Simulation summary

NiAs-type TiAs (P63/mmc) was studied in r2SCAN, where its 1D u_rms(Ti) at 298 K equals 0.075 Å and its 1D u_rms(As) at 298 K equals 0.068 Å.

SrRuF6 (P-1) was studied in r2SCAN, where its 1D u_rms(Sr) at 298 K equals 0.107 Å, its 1D u_rms(Ru) at 298 K equals 0.083 Å and its 1D u_rms(F) at 298 K equals 0.122 Å.